DFT results

* Al3GaS6 (Cm): r²SCAN ρ 2.369 g/cm3, mean nearest-neighbour (NN) spacing 2.233 angstrom, a 12.54 angstrom, b-axis length 6.733 angstrom, lattice parameter c 6.750 angstrom, angle β between the conventional lattice vectors a and c 122.5 °
* Rb4CuAu3O8 (Cm): HSE ρ 5.399 g/cm3, mean nearest-neighbour (NN) spacing 2.145 angstrom, a 9.647 angstrom, b-axis length 11.74 angstrom, lattice parameter c 6.564 angstrom, angle β between the conventional lattice vectors a and c 111.6 °
* VZn5Pt3 (Imm2): r²SCAN ρ 12.50 g/cm3, mean nearest-neighbour (NN) spacing 2.680 angstrom, a 3.749 angstrom, b-axis length 8.413 angstrom, lattice parameter c 8.112 angstrom, mean interatomic distance between zinc and its 12 nearest neighbouring atoms 2.721 angstrom
* RhPdAu7 (Imm2): r²SCAN ρ 17.43 g/cm3, mean nearest-neighbour (NN) spacing 2.842 angstrom, a 4.044 angstrom, b-axis length 8.625 angstrom, lattice parameter c 8.675 angstrom, mean interatomic distance between palladium and its 12 nearest neighbouring atoms 2.871 angstrom
* Ti3Mo2C5 (C2/m): r²SCAN ρ 6.483 g/cm3, mean nearest-neighbour (NN) spacing 2.145 angstrom, a 9.666 angstrom, b-axis length 4.326 angstrom, lattice parameter c 6.832 angstrom, angle β between the conventional lattice vectors a and c 134.8 °
* Nb3W3Al2 (R32): r²SCAN ρ 11.24 g/cm3, mean nearest-neighbour (NN) spacing 2.607 angstrom, a 7.187 angstrom, lattice parameter c 8.757 angstrom, mean interatomic distance between niobium and its 14 nearest neighbouring atoms 2.951 angstrom
* Hf8Zr3TiN4 (C2/m): r²SCAN ρ 10.86 g/cm3, mean nearest-neighbour (NN) spacing 2.207 angstrom, a 10.71 angstrom, b-axis length 9.507 angstrom, lattice parameter c 5.528 angstrom, angle β between the conventional lattice vectors a and c 101.1 °
* Mg2Pb3Se3TeS (Imm2): r²SCAN ρ 6.606 g/cm3, mean nearest-neighbour (NN) spacing 2.849 angstrom, a 4.131 angstrom, b-axis length 6.127 angstrom, lattice parameter c 21.19 angstrom, mean interatomic distance between tellurium and its 6 nearest neighbouring atoms 3.110 angstrom
* SnGeSi4N8 (Pm): GGA-PBEsol ρ 4.217 g/cm3, mean nearest-neighbour (NN) spacing 1.761 angstrom, a 7.827 angstrom, b-axis length 3.014 angstrom, lattice parameter c 7.960 angstrom, angle β between the conventional lattice vectors a and c 119.3 °
* CsRbPdH4 (I-4m2): HSE ρ 3.297 g/cm3, mean nearest-neighbour (NN) spacing 2.065 angstrom, a 6.298 angstrom, lattice parameter c 8.349 angstrom, mean interatomic distance between rubidium and its 8 nearest neighbouring atoms 3.106 angstrom, mean interatomic distance between cesium and its 8 nearest neighbouring atoms 3.106 angstrom
* Al3Ga5As7Sb (Pm): r²SCAN ρ 4.731 g/cm3, mean nearest-neighbour (NN) spacing 2.463 angstrom, a 7.023 angstrom, b-axis length 4.059 angstrom, lattice parameter c 13.45 angstrom, angle β between the conventional lattice vectors a and c 100.1 °
* Ag4BiSb3O4S4 (I4mm): HSE06+D3 ρ 7.452 g/cm3, mean nearest-neighbour (NN) spacing 2.434 angstrom, a 5.442 angstrom, lattice parameter c 18.03 angstrom, mean interatomic distance between bismuth and its 4 nearest neighbouring atoms 2.414 angstrom, mean interatomic distance between antimony and its 4 nearest neighbouring atoms 2.225 angstrom
* ZrWN2 (P-6): r²SCAN ρ 10.69 g/cm3, mean nearest-neighbour (NN) spacing 2.102 angstrom, a 5.273 angstrom, lattice parameter c 5.863 angstrom, mean interatomic distance between zirconium and its 3 nearest neighbouring atoms 2.195 angstrom
* Sc3AsS (P2_1/m): r²SCAN ρ 3.940 g/cm3, mean nearest-neighbour (NN) spacing 2.592 angstrom, a 7.308 angstrom, b-axis length 3.699 angstrom, lattice parameter c 7.598 angstrom, angle β between the conventional lattice vectors a and c 96.97 °
* VCo5 (C2/m): r²SCAN (remark: doubtful) ρ 8.582 g/cm3, mean nearest-neighbour (NN) spacing 2.475 angstrom, a 7.966 angstrom, b-axis length 3.531 angstrom, lattice parameter c 5.023 angstrom, angle β between the conventional lattice vectors a and c 108.8 °
* FeIr2Co4 (Amm2): r²SCAN ρ 13.19 g/cm3, mean nearest-neighbour (NN) spacing 2.505 angstrom, a 3.697 angstrom, b-axis length 3.682 angstrom, lattice parameter c 25.01 angstrom, mean interatomic distance between iridium and its 12 nearest neighbouring atoms 2.628 angstrom
* Y4SnSbSeS (P2/m): r²SCAN ρ 5.559 g/cm3, mean nearest-neighbour (NN) spacing 2.942 angstrom, a 7.265 angstrom, b-axis length 4.216 angstrom, lattice parameter c 7.316 angstrom, angle β between the conventional lattice vectors a and c 109.5 °
* Sc3In3Sb2Te4 (P-1): r²SCAN ρ 5.815 g/cm3, mean nearest-neighbour (NN) spacing 2.955 angstrom, a 7.391 angstrom, b-axis length 7.483 angstrom, lattice parameter c 7.646 angstrom, mean interatomic distance between scandium and its 6 nearest neighbouring atoms 3.002 angstrom
* Cu4Al3GaTe8 (C2): r²SCAN ρ 5.403 g/cm3, mean nearest-neighbour (NN) spacing 2.593 angstrom, a 8.544 angstrom, b-axis length 12.00 angstrom, lattice parameter c 8.548 angstrom, angle β between the conventional lattice vectors a and c 90.00 °
* LaInZnTe2Se (Pm): HSE ρ 5.202 g/cm3, mean nearest-neighbour (NN) spacing 2.862 angstrom, a 9.621 angstrom, b-axis length 4.402 angstrom, lattice parameter c 10.20 angstrom, angle β between the conventional lattice vectors a and c 105.2 °
* Ti3GaO6 (R3): r²SCAN ρ 4.934 g/cm3, mean nearest-neighbour (NN) spacing 1.959 angstrom, a 5.079 angstrom, mean interatomic distance between gallium and its 6 nearest neighbouring atoms 2.010 angstrom, mean interatomic distance between titanium and its 6 nearest neighbouring atoms 2.058 angstrom
* YBi3C6N12 (R3): HSE ρ 4.123 g/cm3, mean nearest-neighbour (NN) spacing 1.426 angstrom, a 6.725 angstrom, lattice parameter c 29.49 angstrom, mean interatomic distance between yttrium and its 6 nearest neighbouring atoms 2.362 angstrom, mean interatomic distance between bismuth and its 6 nearest neighbouring atoms 2.446 angstrom
* Ta8In2SnPbC4 (Imm2): r²SCAN ρ 13.50 g/cm3, mean nearest-neighbour (NN) spacing 2.390 angstrom, a 3.204 angstrom, b-axis length 28.34 angstrom, lattice parameter c 5.556 angstrom, mean interatomic distance between tin and its 12 nearest neighbouring atoms 3.107 angstrom
* Ir4Co6NiPtAl4 (Fmmm): GGA-PBEsol ρ 12.45 g/cm3, mean nearest-neighbour (NN) spacing 2.553 angstrom, a 7.310 angstrom, b-axis length 7.419 angstrom, lattice parameter c 14.60 angstrom, mean interatomic distance between nickel and its 12 nearest neighbouring atoms 2.600 angstrom